Simulation summary

## HfVPtSe6 [P3m1], +1% biaxial strain in the (11-20) plane
PBE+D3(BJ) results
strain normal to the (11-20) plane: -0.526 %

## Ta2TiVSi4 [#10]
PET-OMat-S (machine-learned potential) results
energy of formation: -0.14 eV/atom

## BiAs3Se2Te4 [#44]
r2SCAN results
volume: 27.3 Å³/atom

## TiGeO4 [P-421m], on the lattice of SnGeO4
PBEsol results
mean distance to the nearest neighbour: 1.956 Å
mean distance from the Ti site to its 6 nearest neighbours: 2.005 Å